First-principles data

LiO3 (space group P42/ncm) was studied in r2SCAN, where its heat of formation equals -0.59 eV/atom.
Within r2SCAN+U, Ni₂Sr₃O₆ (space group I4/mmm) (remark: the magnetic order is undecided) is found to have a largest local moment of 1.14 Bohr magnetons, a magnetization of 0.00 T, an absolute spin polarisation at the Fermi level of 0.0 % and a min(E_non-FM) − EFM of -2.2 meV per magnetic atom.
Dy3InN (space group Pm-3m) was studied in r2SCAN (remark: 4f moments left out), where its net spin moment equals 0.00 Bohr magnetons per atom.
BaRb₄S₃ (space group Cmcm) was studied in r2SCAN+rVV10, where its heat of formation equals -1.37 eV/atom.